Simulation summary

DFT (PBEsol) predicts that a 4-atom Ag cluster on Si(111), with one CH3 on each top Si atom (lowest form found, unreacted with the surface) (remark: the same calculation in r2SCAN+rVV10 missed its lab check) has a −E_form per atom of the adsorbed cluster, relative to isolated adatoms (positive = stable) of 1.32 eV, a detachment energy of one atom to an isolated adatom of 2.17 eV, a formation energy per atom relative to the bulk metal of 1.63 eV, an Eb = (E_slab + n E_atom − E_cluster/slab)/n of 1.46 eV and a binding energy relative to separate adsorbed clusters of 2 and 2 atoms (positive if bound) of 1.26 eV. HSE06+D3(BJ)//r2SCAN+rVV10 predicts that Ta 2-mer on monolayer hexagonal BN (lowest-energy geometry found, no chemical reaction with the support) (remark: the same calculation in r2SCAN+rVV10 missed its lab check) has a −E_form per atom of the adsorbed cluster, relative to isolated adatoms (positive = stable) of 2.03 eV, a detachment energy of one atom to an isolated adatom of 4.06 eV and an Eb = (E_slab + n E_atom − E_cluster/slab)/n of 2.67 eV. r2SCAN+rVV10 predicts that a supported Au_4 cluster on bare GaN(10-10) (lowest-energy geometry found, no chemical reaction with the support) (remark: this method missed its lab check; a larger cell may hold a lower, longer shape) has a −E_form per atom of the adsorbed cluster, relative to isolated adatoms (positive = stable) of 0.74 eV, a detachment energy of one atom to an isolated adatom of 1.06 eV, a formation energy per atom relative to the bulk metal of 0.79 eV, an Eb = (E_slab + n E_atom − E_cluster/slab)/n of 3.03 eV and a binding energy relative to separate adsorbed clusters of 2 and 2 atoms (positive if bound) of 0.54 eV. DFT (PBEsol) predicts that a supported Ni_6 cluster on bare AlN(10-10) (lowest-energy geometry found, no chemical reaction with the support) (remark: the same calculation in r2SCAN+rVV10 missed its lab check) has a −E_form per atom of the adsorbed cluster, relative to isolated adatoms (positive = stable) of 0.94 eV, a detachment energy of one atom to an isolated adatom of 1.04 eV, a formation energy per atom relative to the bulk metal of 1.18 eV, an Eb = (E_slab + n E_atom − E_cluster/slab)/n of 4.28 eV, a binding energy relative to separate adsorbed clusters of 4 and 2 atoms (positive if bound) of 1.21 eV and a binding energy relative to separate adsorbed clusters of 3 and 3 atoms (positive if bound) of 1.09 eV. DFT (PBEsol) gives a supported Ru_5 cluster on a single layer of MoS2 (lowest-energy geometry found, no chemical reaction with the support) (remark: the same calculation in r2SCAN+rVV10 missed its lab check) a −E_form per atom of the adsorbed cluster, relative to isolated adatoms (positive = stable) of 1.32 eV, a detachment energy of one atom to an isolated adatom of 1.47 eV, a formation energy per atom relative to the bulk metal of 2.69 eV and an Eb = (E_slab + n E_atom − E_cluster/slab)/n of 5.08 eV. RPBE predicts that a 2-atom Pt cluster on Al(111) (lowest form found, unreacted with the surface) (remark: the same calculation in r2SCAN+rVV10 missed its lab check) has a −E_form per atom of the adsorbed cluster, relative to isolated adatoms (positive = stable) of 0.00 eV, a detachment energy of one atom to an isolated adatom of 0.01 eV, a formation energy per atom relative to the bulk metal of -0.81 eV and an Eb = (E_slab + n E_atom − E_cluster/slab)/n of 5.64 eV. DFT (PBEsol) gives Al_5 cluster adsorbed on W(110) (lowest-energy geometry found, no chemical reaction with the support) (remark: the same calculation in r2SCAN+rVV10 missed its lab check) a −E_form per atom of the adsorbed cluster, relative to isolated adatoms (positive = stable) of 0.35 eV, a detachment energy of one atom to an isolated adatom of 0.40 eV, a formation energy per atom relative to the bulk metal of -0.78 eV, an Eb = (E_slab + n E_atom − E_cluster/slab)/n of 4.59 eV and a binding energy relative to separate adsorbed clusters of 3 and 2 atoms (positive if bound) of 0.59 eV. DFT (PBEsol) predicts that a cluster of 6 Al atoms on the clean β-Mo2N(001) surface (lowest-energy geometry found, no chemical reaction with the support) (remark: the same calculation in r2SCAN+rVV10 missed its lab check) has a −E_form per atom of the adsorbed cluster, relative to isolated adatoms (positive = stable) of 0.18 eV, a detachment energy of one atom to an isolated adatom of 0.09 eV, a formation energy per atom relative to the bulk metal of -0.53 eV, an Eb = (E_slab + n E_atom − E_cluster/slab)/n of 4.34 eV, a binding energy relative to separate adsorbed clusters of 4 and 2 atoms (positive if bound) of 0.40 eV and a binding energy relative to separate adsorbed clusters of 3 and 3 atoms (positive if bound) of 0.20 eV. DFT (PBEsol) gives a 3-atom Ru cluster on α-cristobalite SiO2(101) with 4.9 Si-H per nm² (lowest form found, including any reaction with the surface) (remark: the same calculation in r2SCAN+rVV10 missed its lab check; it reacts with the surface, and a lower structure may well be missing) a −E_form per atom of the adsorbed cluster, relative to isolated adatoms (positive = stable) of 1.98 eV, a formation energy per atom relative to the bulk metal of 2.85 eV and an Eb = (E_slab + n E_atom − E_cluster/slab)/n of 4.92 eV. r2SCAN+rVV10 gives a 2-atom Ir cluster on hydroxylated monoclinic HfO2(-111), with 2.3 terminal OH and 2.3 bridging OH per nm² (lowest-energy isomer located, incl. any surface reaction) (remark: this method missed its lab check; it reacts with the surface, and a lower structure may well be missing) a −E_form per atom of the adsorbed cluster, relative to isolated adatoms (positive = stable) of 0.56 eV, a formation energy per atom relative to the bulk metal of 3.46 eV and an Eb = (E_slab + n E_atom − E_cluster/slab)/n of 4.12 eV. RPBE gives Al_3 cluster adsorbed on Cu(111) (lowest-energy geometry found, no chemical reaction with the support) (remark: the same calculation in r2SCAN+rVV10 missed its lab check) a −E_form per atom of the adsorbed cluster, relative to isolated adatoms (positive = stable) of 0.27 eV, a detachment energy of one atom to an isolated adatom of 0.48 eV, a formation energy per atom relative to the bulk metal of 0.25 eV and an Eb = (E_slab + n E_atom − E_cluster/slab)/n of 2.90 eV. r2SCAN+rVV10 gives a cluster of 3 Rh atoms on the clean (100) surface of distorted cubic TaN (lowest-energy geometry found, no chemical reaction with the support) (remark: this method missed its lab check; the slab's magnetism may be an artefact; a soft, vacancy-free slab, unlike the real crystal) a −E_form per atom of the adsorbed cluster, relative to isolated adatoms (positive = stable) of 0.18 eV, a detachment energy of one atom to an isolated adatom of 0.23 eV, a formation energy per atom relative to the bulk metal of 1.13 eV and an Eb = (E_slab + n E_atom − E_cluster/slab)/n of 4.66 eV. DFT (PBEsol) predicts that a 5-atom Co cluster on Rh(111) (lowest form found, unreacted with the surface) (remark: the same calculation in r2SCAN+rVV10 missed its lab check) has a −E_form per atom of the adsorbed cluster, relative to isolated adatoms (positive = stable) of 0.62 eV, a detachment energy of one atom to an isolated adatom of 0.99 eV, a formation energy per atom relative to the bulk metal of 0.80 eV, an Eb = (E_slab + n E_atom − E_cluster/slab)/n of 5.02 eV and a binding energy relative to separate adsorbed clusters of 3 and 2 atoms (positive if bound) of 1.24 eV. DFT (PBEsol) gives Ru_2 cluster on the clean α-Al2O3(0001) surface (lowest-energy geometry found, no chemical reaction with the support) (remark: the same calculation in r2SCAN+rVV10 missed its lab check; the flat form isn't level) a −E_form per atom of the adsorbed cluster, relative to isolated adatoms (positive = stable) of 1.64 eV, a detachment energy of one atom to an isolated adatom of 3.27 eV, a formation energy per atom relative to the bulk metal of 3.93 eV and an Eb = (E_slab + n E_atom − E_cluster/slab)/n of 3.84 eV. DFT (PBEsol) gives a 4-atom W cluster on monolayer MoTe2 (lowest form found, unreacted with the surface) (remark: the same calculation in r2SCAN+rVV10 missed its lab check; an atom lies within the surface; includes the cost of raising sunken adatoms to the surface; rests on an intact structure that is metastable against reacting with the surface) a −E_form per atom of the adsorbed cluster, relative to isolated adatoms (positive = stable) of -0.20 eV and a detachment energy of one atom to an isolated adatom of 1.67 eV. RPBE predicts that a cluster of 4 Sn atoms on the clean Ti termination of TiN(111) (lowest-energy geometry found, no chemical reaction with the support) (remark: the same calculation in r2SCAN+rVV10 missed its lab check; the program warned about an electronic state; the slab's magnetism may be an artefact) has a −E_form per atom of the adsorbed cluster, relative to isolated adatoms (positive = stable) of 0.13 eV and a detachment energy of one atom to an isolated adatom of 0.20 eV. RPBE predicts that a 3-atom Cu cluster on bare C54-TiSi2(001) (lowest-energy isomer located, incl. any surface reaction) (remark: the same calculation in r2SCAN+rVV10 missed its lab check; may include a change of the surface itself; it reacts with the surface, and a lower structure may well be missing; the thin slab distorts; the surface is metastable, as it has a lower form) has a −E_form per atom of the adsorbed cluster, relative to isolated adatoms (positive = stable) of -0.15 eV, a formation energy per atom relative to the bulk metal of 0.07 eV and an Eb = (E_slab + n E_atom − E_cluster/slab)/n of 2.96 eV. RPBE gives Bi_2 supported on the 0.25 ML (2×2) phase of hcp-bound O on Ru(0001) (lowest-energy geometry found, no chemical reaction with the support) (remark: the same calculation in r2SCAN+rVV10 missed its lab check) a −E_form per atom of the adsorbed cluster, relative to isolated adatoms (positive = stable) of -0.15 eV, a detachment energy of one atom to an isolated adatom of -0.29 eV and an Eb = (E_slab + n E_atom − E_cluster/slab)/n of 2.86 eV. DFT (PBEsol) gives a supported W_4 cluster on a single layer of WS2 (lowest-energy geometry found, no chemical reaction with the support) (remark: the same calculation in r2SCAN+rVV10 missed its lab check; rests on an intact structure that is metastable against reacting with the surface) a −E_form per atom of the adsorbed cluster, relative to isolated adatoms (positive = stable) of 3.52 eV, a detachment energy of one atom to an isolated adatom of 5.73 eV, a formation energy per atom relative to the bulk metal of 3.75 eV and an Eb = (E_slab + n E_atom − E_cluster/slab)/n of 5.39 eV. RPBE gives a cluster of 5 Ni atoms on the clean W termination of WC(0001) (lowest-energy geometry found, no chemical reaction with the support) (remark: the same calculation in r2SCAN+rVV10 missed its lab check) a −E_form per atom of the adsorbed cluster, relative to isolated adatoms (positive = stable) of 0.16 eV, a detachment energy of one atom to an isolated adatom of 0.31 eV, a formation energy per atom relative to the bulk metal of -0.14 eV, an Eb = (E_slab + n E_atom − E_cluster/slab)/n of 4.27 eV and a binding energy relative to separate adsorbed clusters of 3 and 2 atoms (positive if bound) of 0.39 eV. DFT (PBEsol) gives a supported Rh_4 cluster on bare TiC(100) (lowest-energy geometry found, no chemical reaction with the support) (remark: the same calculation in r2SCAN+rVV10 missed its lab check; rests on an intact structure that is metastable against reacting with the surface) a −E_form per atom of the adsorbed cluster, relative to isolated adatoms (positive = stable) of 0.60 eV, a detachment energy of one atom to an isolated adatom of 0.95 eV, a formation energy per atom relative to the bulk metal of 1.01 eV, an Eb = (E_slab + n E_atom − E_cluster/slab)/n of 5.67 eV and a binding energy relative to separate adsorbed clusters of 2 and 2 atoms (positive if bound) of 0.79 eV. r2SCAN+rVV10 predicts that the W_2 cluster on a 1T-PtSe2 monolayer (lowest-energy geometry found, no chemical reaction with the support) (remark: this method missed its lab check; includes a reaction with the surface; rests on an intact structure that is metastable against reacting with the surface; the flat form isn't level) has a −E_form per atom of the adsorbed cluster, relative to isolated adatoms (positive = stable) of -3.15 eV and a detachment energy of one atom to an isolated adatom of -6.30 eV. rev-vdW-DF2 predicts that the Ru_2 cluster on a 1T-SnS2 monolayer (lowest-energy geometry found, no chemical reaction with the support) (remark: the same calculation in r2SCAN+rVV10 missed its lab check; a much lower form may have been missed; rests on an intact structure that is metastable against reacting with the surface; a cluster fell apart in this method; its magnetic state differs between methods) has a −E_form per atom of the adsorbed cluster, relative to isolated adatoms (positive = stable) of -1.14 eV, a detachment energy of one atom to an isolated adatom of -2.28 eV, a formation energy per atom relative to the bulk metal of 2.64 eV and an Eb = (E_slab + n E_atom − E_cluster/slab)/n of 4.52 eV. HSE06+D3(BJ)//r2SCAN+rVV10 gives the Ag_4 cluster on a 1T-HfS2 monolayer (lowest-energy geometry found, no chemical reaction with the support) (remark: the same calculation in r2SCAN+rVV10 missed its lab check; the program warned about an electronic state) a −E_form per atom of the adsorbed cluster, relative to isolated adatoms (positive = stable) of 0.40 eV, an Eb = (E_slab + n E_atom − E_cluster/slab)/n of 1.79 eV and a binding energy relative to separate adsorbed clusters of 2 and 2 atoms (positive if bound) of 1.71 eV. r2SCAN+rVV10 gives a 2-atom Ti cluster on bare tetragonal W2N(001), of the β-Mo2N type (lowest form found, unreacted with the surface) (remark: this method missed its lab check; rests on an intact structure that is metastable against reacting with the surface; the slab's magnetism may be an artefact; the surface is metastable, as it has a lower form) a −E_form per atom of the adsorbed cluster, relative to isolated adatoms (positive = stable) of 0.08 eV, a detachment energy of one atom to an isolated adatom of 0.17 eV, a formation energy per atom relative to the bulk metal of 0.05 eV and an Eb = (E_slab + n E_atom − E_cluster/slab)/n of 4.83 eV. RPBE predicts that a supported Ti_3 cluster on bare RuO2(110) (lowest-energy isomer located, incl. any surface reaction) (remark: the same calculation in r2SCAN+rVV10 missed its lab check; it reacts with the surface, and a lower structure may well be missing; the slab's magnetism may be an artefact) has a −E_form per atom of the adsorbed cluster, relative to isolated adatoms (positive = stable) of 1.15 eV, a formation energy per atom relative to the bulk metal of -3.92 eV and an Eb = (E_slab + n E_atom − E_cluster/slab)/n of 8.73 eV. r2SCAN+rVV10 gives Ti_4 cluster adsorbed on Ta(110) (lowest-energy geometry found, no chemical reaction with the support) (remark: this method missed its lab check) a −E_form per atom of the adsorbed cluster, relative to isolated adatoms (positive = stable) of 0.26 eV, a detachment energy of one atom to an isolated adatom of 0.40 eV, a formation energy per atom relative to the bulk metal of 0.00 eV, an Eb = (E_slab + n E_atom − E_cluster/slab)/n of 4.88 eV and a binding energy relative to separate adsorbed clusters of 2 and 2 atoms (positive if bound) of 0.63 eV. DFT (PBEsol) gives a supported Cu_4 cluster on bare MgO(100) (lowest-energy geometry found, no chemical reaction with the support) (remark: the same calculation in r2SCAN+rVV10 missed its lab check) a −E_form per atom of the adsorbed cluster, relative to isolated adatoms (positive = stable) of 1.16 eV, a detachment energy of one atom to an isolated adatom of 1.84 eV, a formation energy per atom relative to the bulk metal of 1.69 eV, an Eb = (E_slab + n E_atom − E_cluster/slab)/n of 2.39 eV and a binding energy relative to separate adsorbed clusters of 2 and 2 atoms (positive if bound) of 1.41 eV. RPBE gives Al_3 cluster adsorbed on Pt(111) (lowest-energy geometry found, no chemical reaction with the support) (remark: the same calculation in r2SCAN+rVV10 missed its lab check) a −E_form per atom of the adsorbed cluster, relative to isolated adatoms (positive = stable) of -0.07 eV, a detachment energy of one atom to an isolated adatom of -0.10 eV, a formation energy per atom relative to the bulk metal of -1.20 eV and an Eb = (E_slab + n E_atom − E_cluster/slab)/n of 4.35 eV. DFT (PBEsol) predicts that a supported Pd_4 cluster on a single layer of WSe2 (lowest-energy geometry found, no chemical reaction with the support) (remark: the same calculation in r2SCAN+rVV10 missed its lab check) has a −E_form per atom of the adsorbed cluster, relative to isolated adatoms (positive = stable) of 0.25 eV, a detachment energy of one atom to an isolated adatom of 0.38 eV, a formation energy per atom relative to the bulk metal of 1.81 eV, an Eb = (E_slab + n E_atom − E_cluster/slab)/n of 2.64 eV and a binding energy relative to separate adsorbed clusters of 2 and 2 atoms (positive if bound) of 0.76 eV. r2SCAN+rVV10 gives Mn_3 on bare Ge(100)-p(2×2) with tilted (buckled) dimers (lowest-energy isomer located, incl. any surface reaction) (remark: this method missed its lab check; an atom lies within the surface; may include a change of the surface itself; it reacts with the surface, and a lower structure may well be missing) a −E_form per atom of the adsorbed cluster, relative to isolated adatoms (positive = stable) of 0.20 eV. RPBE predicts that Sb_2 cluster adsorbed on Ti(0001) (lowest-energy geometry found, no chemical reaction with the support) (remark: the same calculation in r2SCAN+rVV10 missed its lab check; the slab's magnetism may be an artefact) has a −E_form per atom of the adsorbed cluster, relative to isolated adatoms (positive = stable) of -0.04 eV, a detachment energy of one atom to an isolated adatom of -0.07 eV and an Eb = (E_slab + n E_atom − E_cluster/slab)/n of 3.92 eV.